{"formula": "bare W(110) slab", "case": "Mo(CO)6 adsorbed on a full inhibitor layer of (dimethylamino)dimethyl(octyl)silane (bound by SiMe2(nOct)(NMe2) → SiC11H26N* + CH3*; 1.3 per nm²), less one molecule per cell,, 1.48 nm² cell, gas at 10 Pa", "xc": "transition-state theory on r²SCAN+rVV10", "remark": "not checked against measurements; with estimated vibrations", "log10 of the equilibrium fractional coverage by the intact molecule, ignoring reactions (250 °C)": -9.0}
{"formula": "amorphous HfO2 with 6.7 OH/nm²", "case": "reaction O-H* + HfCp(NMe2)3 → O-Hf(C5H5)(NMe2)2* + HNMe2 (HfCp(NMe2)3 = (cyclopentadienyl)tris(dimethylamido)hafnium) at a full inhibitor layer of benzotriazole (bound by benzotriazole + OH* → C6H4N3* + H2O; 4.2 per nm²), 1.19 nm² cell", "xc": "r²SCAN+rVV10", "remark": "not checked against measurements; a surface atom is drawn up, over an unknown barrier; from a constrained structure, not a true saddle; one patch of a glass that a learned potential made", "transition-state energy (relative to the separated reactants) [eV]": 3.57, "activation barrier (from the adsorbed state) [eV]": 4.52, "shift of the transition-state energy by the inhibitor (inhibited less uninhibited surface, each at its best site) [eV]": 5.30}
{"formula": "bare (100) face of TiN", "case": "reaction [C4H9S]* + Si2Cl6 → Cl* + [C4H9S]Si(SiCl3)Cl2 at a full inhibitor layer of butanethiol (bound by BuSH → C4H9S* + ½ H2; 5.6 per nm²), 1.78 nm² cell", "xc": "r²SCAN+rVV10", "remark": "not checked against measurements; the reference layer relaxed to a lower form; the top may be a constrained point on the way into the layer", "transition-state energy (relative to the separated reactants) [eV]": 3.11}
{"formula": "bare Ru(0001) slab", "case": "reaction Hf(MeCp)2Me2 → Hf(MeCp)2Me* + Me* (Hf(MeCp)2Me2 = dimethylbis(methylcyclopentadienyl)hafnium), 1.57 nm² cell", "xc": "RPBE//r²SCAN+rVV10", "remark": "r2SCAN+rVV10 missed its lab check on barriers; a higher saddle may lie on the way; a lower path may exist", "transition-state energy (relative to the separated reactants) [eV]": 1.26}